| Compound | Theory | Remark | Result |
|---|---|---|---|
| Er3Si5/Si(100), with Ga segregation | r2SCAN | - | interface energy per unit area 0.83 J/m² |
| C2/m Ni3Sn4(001) on Ia-3 Mg3P2(100) | r2SCAN+rVV10 with HSE06 band edges | this method failed a lab check: a barrier's change between two metals on one substrate | E_c − E_F at the interface 0.67 eV; E_F − E_v at the interface 1.56 eV |